Simulation summary

16-formula-unit rock-salt MgO supercell with 1 Ti_Mg and 2 Li_Mg, lowest arrangement found, stress-free, space group I4/mmm, pseudocubic axes a ≤ b ≤ c, single domain at 0 K and fixed strain | r²SCAN+rVV10 with PBEsol's Born charges and ε∞ (remark: not checked against measurements; r2SCAN+rVV10 misses the rise in permittivity seen in real (Be,Mg)O films) | effective dielectric constant along the c axis over a ±1 MV/cm field range 12.7 | induced dipole moment per unit volume along c in a 1 MV/cm field 1.03 μC/cm² | energy-storage density W at E = 1 MV/cm (E ∥ c) 0.52 J/cm³